Computed values

compound  system  theory  remark  result
amorphous form of Ga2O3  O atom (bonded to 3 Ga; 2.69 Å from the defect) at an O vacancy (charge +2; the missing O was bonded to 4 Ga; nearest metals Ga at 2.1 Å, Ga at 2.2 Å, Ga at 2.3 Å, Ga at 2.5 Å and Ga at 3.4 Å)  DFT (r2SCAN)  such values missed their lab check; a learned potential made the glass  ¹⁷O quadrupolar coupling constant C_Q 4.75 MHz; EFG asymmetry parameter η 0.79
amorphous SiO2 with an areal OH density of 4.1 groups/nm²  reaction O-H* + O-AlBr2* → (O)2AlBr* + HBr (later ligand exchange; following O-H* + AlBr3 → O-AlBr2* + HBr; the grafted Al is bonded to one O and one OH of the surface), 1.45 nm² surface cell  RPBE//r²SCAN+rVV10  r2SCAN+rVV10 missed its lab check on barriers; one patch of a glass that a learned potential made  energy barrier 1.24 eV
a-InGaZnO4 obtained at a quenching rate of 270 K ps⁻¹  O atom (neighbours Zn at 1.94 Å (which has 4 O), Zn at 2.05 Å (4 O), In at 2.07 Å (5 O), Zn at 2.13 Å (4 O); 1.94 Å from the defect) at an O vacancy (charge +2; the missing O was bonded to 1 In, 1 Ga and 1 Zn; nearest metals Zn at 1.9 Å, In at 2.2 Å, Zn at 2.5 Å, Ga at 3.1 Å and Zn at 3.4 Å), 1 eV broadening, energies calibrated against the measured ZnO peak  r²SCAN with half a core hole  such values missed their lab check; a learned potential made the glass; includes a lasting rearrangement of the glass  oxygen K-edge XAS onset (0.25 Mb cross-section threshold) 531.55 eV; O K-edge XAS centroid (528–548 eV) 538.87 eV; O K-edge NEXAFS peak position (1st of 4) 534.2 eV; O K-edge absorption peak energy (2nd of 4 peaks) 539.8 eV; photon energy at the 3rd of 4 O K-edge absorption maxima 542.6 eV; O K-edge XAS peak position (4th of 4 peaks) 545.0 eV
antipolar orthorhombic (Pbca) HfO2 doped with 6.25 cat.% Sc, charge-compensated by oxygen vacancies on 1.56% of the O sites  on a (111) polar-phase template at -1% epitaxial strain, in its own energetically favored orientation, one Hf30Sc2O63 quasirandom configuration  DFT-PBEsol  not checked against measurements  ΔE vs. polar Pca21 film -17.0 meV per formula unit